{"formula": "beta-silicon nitride", "case": "C_Si center, total magnetic moment 1 μB for q = -1 and 0 μB for q = -2", "xc": "r²SCAN", "remark": "one charge is never the lowest (negative U); such barriers missed their lab check, and real ones can be far lower", "classical capture barrier from the configuration-coordinate curves (electron capture at charge -1) [eV]": 0.02, "Marcus capture barrier (electron capture at charge -1) [eV]": 0.02, "Marcus capture barrier (hole capture at charge -2) [eV]": 0.48}
{"formula": "H_i near the SiO₂/Si₀.₇₅Ge₀.₂₅(110) interface, Si₀.₇₅Ge₀.₂₅ strained to Si", "case": "2.2 Å deep in Si₀.₇₅Ge₀.₂₅ from interface 1, bonded to 2 Si in the +1 charge state and to 1 Si in the -1 state", "xc": "HSE06", "remark": "one site in one model; this method missed its lab check", "effective correlation energy U (charge 0) [eV]": 0.33}
{"formula": "gas-phase formation of VH(O)Cl₂ and SiHCl₃ from VOCl₃ and SiH₂Cl₂ via ligand exchange", "xc": "r²SCAN-D4//ωB97X-D3(BJ)", "remark": "not checked against measurements", "activation enthalpy at 298 K (from separated reactants, singlet path) [kJ/mol]": 92.4}
{"formula": "F migration along the hcp Ru (112̄2)[11̄00] symmetric tilt GB", "xc": "GGA-PBEsol", "remark": "the same calculation in r2SCAN missed its lab check", "migration barrier of the interstitial F (along [1-100]) [eV]": 1.57, "migration barrier of the interstitial F (along [11-2-3]) [eV]": 0.80}
{"formula": "splitting of surface-bound Mo(NH₃)P(PF₃)₄ into surface-bound Mo(NH₃)(PF₃)₄ and one phosphorus adatom on the (001) face of beta-Mo₂N terminated by molybdenum and nitrogen", "xc": "harmonic transition-state theory on optB88-vdW//rev-vdW-DF2", "remark": "the same calculation in rev-vdW-DF2 missed its lab check on barriers", "log10 of the forward rate constant in s⁻¹ (200 °C)": 4.1, "log10 of the forward rate constant in s⁻¹ (300 °C)": 5.6, "log10 of the forward rate constant in s⁻¹ (400 °C)": 6.7, "log10 of the backward rate constant in s⁻¹ (300 °C, per site at unit coverages)": 4.2}
{"formula": "HCOOH(ads) on Rh(211) with an initial acetylacetonate coverage of 1.7 per nm²", "case": "1.78 nm² cell, acac: acetylacetonate", "xc": "rev-vdW-DF2", "remark": "this method missed its lab check on clean surfaces; the clean surface's cell may differ in width", "change in adsorption energy from the clean surface (positive if weaker) [eV]": 0.05}
{"formula": "reaction in water in which H₂O₂ oxidizes the Si–H bond of SiH(SiH₃)₂–H (a molecular model of silicon)", "case": "explicit solvation by 6 extra waters, 1 molar etchant, oxidation in more than one elementary step", "xc": "PBE0-D3(BJ)/SMD//B3LYP-D4", "remark": "this method missed its lab check; the change with temperature is unreliable", "log10 of the Eyring rate per bond in s⁻¹ (80 °C, 1 mol/L of etchant)": -8.1}
{"formula": "CdS", "sg": "F-43m", "case": "in tension along [110], other stresses relaxed", "xc": "RPBE", "true tensile stress (at 15% tensile strain) [GPa]": 5.42, "true tensile stress (at 17.5% tensile strain) [GPa]": 5.86, "true tensile stress (at 20% tensile strain) [GPa]": 6.18, "true tensile stress (at 22.5% tensile strain) [GPa]": 6.38, "true tensile stress (at 25% tensile strain) [GPa]": 6.49, "true tensile stress (at 26.4% tensile strain) [GPa]": 6.47}
{"formula": "the reaction HI* → H* + I* on Si-terminated tetragonal MoSi2(112) precovered with 14.5 O per nm²", "case": "1.24 nm² cell", "xc": "optB88-vdW//rev-vdW-DF2", "remark": "not checked against measurements; the surface itself rearranges; an adsorbed state may be short-lived; the layer rearranges into a lower form than its reference; the layer has a lower arrangement that the search missed; may include a further rebuilding of the surface", "reaction energy (each species adsorbed separately) [eV]": -2.38}
{"formula": "amorphous oxide of In and Zn in the atomic ratio 5:1", "case": "Zn atom (bonded to 4 O; 3.99 Å from the defect) at an O vacancy (charge 0; the missing O was bonded to 3 In and 1 Zn; nearest metals In at 2.0 Å, In at 2.2 Å, In at 2.5 Å, Zn at 3.3 Å and In at 3.5 Å)", "xc": "r²SCAN", "remark": "such values missed their lab check; a learned potential made the glass; it may ionize in a larger cell", "quadrupole coupling C_Q of ⁶⁷Zn [MHz]": 24.6, "field-gradient asymmetry η": 0.72}
{"formula": "SiI4 adsorbed on bare monoclinic HfO2(-111)", "case": "coverage 0.76 per nm², reacted: split into SiI3 (on Hf and O) and I (on Hf), 1 I-Si bond opened", "xc": "HSE06-D3//r²SCAN+rVV10", "remark": "not checked against measurements; other products may be lower", "reactive adsorption energy from the gas (negative if exothermic) [eV]": -3.82}
{"formula": "the reaction SiH2I2* → SiH2I* + I* on Si-terminated NiSi2(111) precovered with 7.8 Cl per nm²", "case": "1.15 nm² cell", "xc": "rev-vdW-DF2", "remark": "the barrier may be too high, as the path starts above the reactants' lowest state; the surface itself rearranges; the layer rearranges into a higher form than its reference, and a lower one may exist", "I-Si distance in the transition state (breaking bond) [Å]": 2.78, "magnitude of the transition state's imaginary frequency (rigid slab) [cm-1]": 32, "net Bader charge on the adsorbate in the transition state [e]": -0.02, "zero-point correction to the forward barrier [eV]": -0.01}
{"formula": "α-AlF3(01-12) at its sixfold site", "case": "reaction Al* + 3 F* + 2 Sn(acac)2(g) → Al vacancy + AlF(acac)2(g) + 2 SnF(acac)(g) at a top Al atom (originally bonded to 6 F), 1.92 nm² cell", "xc": "HSE06-D3(BJ)//r²SCAN+rVV10", "remark": "r2SCAN+rVV10 missed its lab check on which materials etch", "overall reaction energy per atom removed [eV]": 3.74}
{"formula": "amorphous indium gallium zinc oxide with an atomic ratio of In:Ga:Zn = 1:3:6", "case": "O atom (bonded to 1 Ga and 3 Zn; 3.37 Å from the defect) at an O vacancy with one H 2.9 Å away (charge -1; as H on metal; the missing O was bonded to 1 Ga and 3 Zn; the metals nearest to the vacant site are Zn at 1.7 Å, Ga at 1.7 Å, Zn at 1.7 Å, Zn at 2.6 Å and Zn at 2.9 Å)", "xc": "HSE06 on r²SCAN geometries", "remark": "such values missed their lab check; a learned potential made the glass; metals trap two of the electrons, and in HSE06 such forms are almost never as stable as charge +1", "quadrupole coupling C_Q of ¹⁷O [MHz]": -2.78}
{"formula": "GeH₂(SiH₃)-SiH₃ cluster model of SiGe at the second transition state of Ge–Si cleavage by F⁻(aq)", "case": "2 further explicit waters, etchant at 1 mol/L, direct path with no adduct; at this point: H transfer", "xc": "B3LYP-D4/C-PCM", "Ge-Si distance (bond to the leaving group) [Å]": 4.252, "magnitude of the imaginary frequency [cm-1]": 1063}
{"formula": "amorphous In-Ga oxide (In:Ga = 2:1)", "case": "O atom (bonded to 2 In and 1 Ga; 3.91 Å from the defect) at an O vacancy holding two H (charge +2; as one H on metal and a hydroxyl; the missing O was bonded to 1 In and 2 Ga; nearest metals Ga at 2.0 Å, Ga at 2.1 Å, In at 2.4 Å, In at 3.0 Å and Ga at 3.7 Å)", "xc": "LAK on r²SCAN geometries", "remark": "such values missed their lab check; a learned potential made the glass", "quadrupole coupling C_Q of ¹⁷O [MHz]": 5.15}